{"compound": "Nb2AsP", "space_group": "Cm", "method": "PET-MAD-S 1.6 (machine-learned potential)", "formation energy [eV per atom]": -0.95}
{"compound": "CuZnInSe₃ (copper zinc indium selenide)", "space_group": "Cm, no. 8", "method": "PET-OMat-S+D3(BJ) (machine-learned potential)", "formation energy [eV per atom]": -0.46}
{"compound": "ordered MgAs₀.₅P₃.₅", "space_group": "P1, no. 1", "method": "AM05", "formation energy [eV per atom]": -0.28}
{"compound": "Hg2PbGeP4", "space_group": "I-4", "method": "HSE", "formation energy [eV per atom]": 0.08}
{"compound": "VCrIr3Co3", "space_group": "P-6m2", "method": "GGA-PBEsol", "formation energy [eV per atom]": -0.23}
{"compound": "La₂Sc₂Ge₂N", "space_group": "I4/mmm, no. 139", "method": "MS-PBEl", "formation energy [eV per atom]": -1.18}
{"compound": "Ca2Ir", "space_group": "Fm-3m", "method": "mBEEF", "formation energy [eV per atom]": -0.06}
{"compound": "ordered K₂Se₀.₅Te₀.₅", "space_group": "R3̄m, no. 166", "method": "LDA", "formation energy [eV per atom]": -1.18}
{"compound": "Zr₂Ru₃PtSi₃ (zirconium ruthenium platinum silicide)", "space_group": "Amm2, no. 38", "method": "MACE-MPA-0 (machine-learned potential)", "formation energy [eV per atom]": -0.81}
{"compound": "intermetallic TiGa", "space_group": "P4/mmm, no. 123", "method": "GGA-PBEsol", "formation energy [eV per atom]": -0.12}
{"compound": "ordered TaGe₀.₇₅Sn₀.₂₅", "space_group": "Pm, no. 6", "method": "r2SCAN-L", "formation energy [eV per atom]": 0.22}
{"compound": "ordered Mg₀.₄Zn₀.₄Cd₀.₂S₀.₄Te₀.₆", "space_group": "Cm, no. 8", "method": "GGA-PBEsol", "formation energy [eV per atom]": -0.68}
{"compound": "LaInOSe₂", "space_group": "P4/nmm, no. 129", "method": "r²SCAN", "formation energy [eV per atom]": -2.05}
{"compound": "NiGa2S4", "space_group": "C2/m", "method": "HSE", "remark": "doubtful: it includes the strain energy of another functional's geometry", "formation energy [eV per atom]": -0.82}
{"compound": "YScAl₂O₆ (yttrium scandium aluminum oxide)", "space_group": "R3̄, no. 148", "method": "mBEEF", "formation energy [eV per atom]": -3.46}
{"compound": "In4PbS3", "space_group": "I4/mmm", "method": "GGA-PBEsol", "formation energy [eV per atom]": -0.30}
{"compound": "intermetallic MgScYAl", "space_group": "F4̄3m, no. 216", "method": "GGA-PBEsol", "formation energy [eV per atom]": -0.29}
{"compound": "Zr₂Ru₃GeSi₃", "space_group": "Amm2, no. 38", "method": "MACE-MPA-0 (machine-learned potential)", "formation energy [eV per atom]": -0.63}
{"compound": "CsK2As", "space_group": "Fm-3m", "method": "HSE", "remark": "doubtful: it includes the strain energy of another functional's geometry", "formation energy [eV per atom]": -0.32}
{"compound": "intermetallic Rh₂Cu₃", "space_group": "I4/mmm, no. 139", "method": "r2SCAN+rVV10", "remark": "doubtful: it includes the strain energy of another functional's geometry", "formation energy [eV per atom]": 0.10}
{"compound": "intermetallic LaY₃Co₄", "space_group": "Imm2, no. 44", "method": "MACE-MPA-0 (machine-learned potential)", "formation energy [eV per atom]": -0.14}
{"compound": "Zr3CdC", "space_group": "Pm-3m", "method": "HSE", "formation energy [eV per atom]": -0.55}
{"compound": "intermetallic TiRuAl₂", "space_group": "Fm3̄m, no. 225", "method": "LDA", "remark": "doubtful: it includes the strain energy of another functional's geometry", "formation energy [eV per atom]": -0.44}
{"compound": "intermetallic MgMn₃AuSn", "space_group": "R3m, no. 160", "method": "N12", "remark": "not the ground state; doubtful", "formation energy [eV per atom]": 0.13}
{"compound": "Ir2CuAl4", "space_group": "R-3m", "method": "LDA", "remark": "doubtful: it includes the strain energy of another functional's geometry", "formation energy [eV per atom]": -0.71}
{"compound": "intermetallic YPd₂Al₃", "space_group": "P6/mmm, no. 191", "method": "r2SCAN+SOC", "formation energy [eV per atom]": -0.91}
{"compound": "RbNaBe2P2", "space_group": "P4mm", "method": "optB88-vdW", "formation energy [eV per atom]": -0.49}
{"compound": "CuNi₅B₆ (copper nickel boride)", "space_group": "Cm, no. 8", "method": "HSE", "formation energy [eV per atom]": 0.01}
{"compound": "BaTi₂P₂ (barium titanium phosphide)", "space_group": "I4/mmm, no. 139", "method": "AM05", "formation energy [eV per atom]": -1.08}
{"compound": "Zn₂AsI", "space_group": "I4̄2d, no. 122", "method": "r²SCAN", "formation energy [eV per atom]": -0.47}
{"compound": "AlB₃Sb₃As", "space_group": "Cm, no. 8", "method": "optB86b-vdW", "remark": "doubtful: it includes the strain energy of another functional's geometry", "formation energy [eV per atom]": 0.30}
{"compound": "ZnPb2Br5Cl", "space_group": "Cm", "method": "PET-OMat-S (machine-learned potential)", "formation energy [eV per atom]": -1.07}